| formula | space group | system | functional | remark | result | observed |
|---|---|---|---|---|---|---|
| Mn2SbP2 | P63/mmc | - | rev-vdW-DF2 | - | volume 15.6 A^3/atom | - |
| Zn2HgCdS4 | P3m1, no. 156 | under biaxial strain of -3% in the (0001) plane | GGA-PBE | without LO-TO splitting | maximum zone-center phonon frequency (no LO-TO splitting) 333 1/cm | - |
| NbTa2N3 | P3, no. 143 | uniaxially strained by -1.6% along [11-20] | RPBE | doubtful: the average over energy may be far from the value at the Fermi level itself, and can even change the other way | density of states N(E) averaged over approximately EF ± 0.4 eV 0.123 states/eV per atom | - |
| PdCo | P-6m2, no. 187 | - | GGA-PBEsol | doubtful: the k-mesh, or the interpolation on it, may be too coarse | net magnetization 1.13 μ_B/atom | PdCo (phase not stated): saturation moment per atom = 1.16 μB |
| WMo3 | P4/mmm | - | GGA-PBEsol | - | density of states N(E) averaged over approximately EF ± 0.2 eV 0.581 states/eV per atom; Hill-averaged shear modulus GH 134.9 GPa; Young's modulus (Voigt–Reuss–Hill average) 350.7 GPa; single-crystal elastic constant C11 464.8 GPa; single-crystal elastic constant C12 227.5 GPa; single-crystal elastic constant C13 182.0 GPa | - |
| Zn2MgO3 | Cm, no. 8 | under biaxial strain of +1% in the (010) plane | GGA-PBE | - | volume 12.4 A^3/atom | - |
| NbTaC | P3m1, no. 156 | under biaxial strain of +3% in the (11-20) plane | PW91 | - | calculated Eg 0.00 eV | - |
| SnO | - | sheet, +2.4% uniaxial strain in its plane, at right angles to a shortest lattice vector, other dimensions held | RPBE | - | energy relative to the unstrained structure 1.803 meV atom⁻¹; 2D uniaxial stress σ (positive in tension) 0.754 N/m | - |